Computed values

* Cu_6 cluster adsorbed on the α-cristobalite SiO2(101) surface at a coverage of 4.9 single silanols/nm², lowest in energy among the heaped or upright isomers: r²SCAN+rVV10 shortest Cu-Cu distance within the cluster 2.26 Å, shortest distance to a surface O atom 2.01 Å, net Bader charge on the cluster 0.14 e, net Hirshfeld spin moment on the cluster 0.0 μB, adhesion energy against the free cluster frozen in this shape (positive if bound) 2.13 eV
* adsorbed Cu cluster of size n = 5 on W(110), most stable isomer lying flat on the surface: r²SCAN+rVV10 shortest Cu-Cu distance within the cluster 2.51 Å, shortest distance to a surface W atom 2.44 Å, net Bader charge on the cluster -1.04 e, net Hirshfeld spin moment on the cluster 0.0 μB, adhesion energy against the free cluster frozen in this shape (positive if bound) 12.89 eV